Computed values

At the HSE06 level, NaLaO<sub>2</sub> in I4<sub>1</sub>/amd, No. 141 shows a total magnetic moment per atom of 0.0 μB per atom.
According to r2SCAN, LiNb<sub>2</sub>O<sub>5</sub> in Cmcm, No. 63 has a density of 4.52 g/cc, an energy relative to the most stable decomposition products of 50 meV atom⁻¹, a cohesive energy of 6.33 eV atom⁻¹ and a N(E<sub>F</sub>) of 0.14 per eV per atom.